| crystal | system | theory | mean carbon-iridium bond length to the surface [Å] | mean nitrogen-iridium bond length to the surface [Å] | mean net Bader charge of the largest adsorbed fragment per molecule [e] | change in surface dipole moment per simulation cell from the uninhibited surface (positive when its positive end faces outward) [e Å] |
|---|---|---|---|---|---|---|
| bare Ir(111) | full inhibitor layer of (dimethylamino)trimethylsilane (bound by SiMe3(NMe2) → SiC5H14N* + ½ H2), 1.59 nm² cell, 1.9 molecules per nm² | r2SCAN+rVV10 | 2.11 | 2.27 | -0.09 | 1.86 |